tetragonal GdCuAl3 (space group I4mm) was studied in DFT-PBEsol, where its density of states within about 0.2 eV of the Fermi energy equals 0.277 states/eV per atom, its spin polarization P close to the Fermi level equals -15.59 % and its largest on-site spin moment equals 6.821 μB. tetragonal ordered Hf0.5Ti0.5N (space group P4/mmm) (+1% biaxial strain in the (100) plane, other dimensions held) was studied in DFT-PBEsol, where its density of states within about 0.2 eV of the Fermi energy equals 0.405 states/eV per atom, its mean Fermi velocity ⟨v_F⟩ equals 7.477 10⁵ m/s, its elastic strain energy equals 4.404 meV atom⁻¹ and its average of the two in-plane principal stresses (tension taken as positive) equals 6.676 GPa. As measured, PtFe3 (ordered fcc, Pm-3m) has an ordered moment of 2.7 μB (for Fe). tetragonal PtFe3 (space group P4/mmm) was studied in DFT-PBE, where its density of states within about 0.2 eV of the Fermi energy equals 0.904 states/eV per atom, its spin polarization P close to the Fermi level equals -59.56 % and its largest on-site spin moment equals 2.785 μB. Within DFT-PBEsol, cubic ZrSi (zirconium monosilicide) (space group Fm-3m) is found to have a density of states within about 0.2 eV of the Fermi energy of 0.248 states/eV per atom, a mean Fermi velocity ⟨v_F⟩ of 4.488 10⁵ m/s, an isotropic shear modulus μ (Hill approximation) of 48.04 GPa, a Young's modulus E in the Hill approximation of 127.3 GPa, a total-energy difference E − E_Pnma of 280.0 meV atom⁻¹ and a Poisson's ratio (Hill) of 0.325.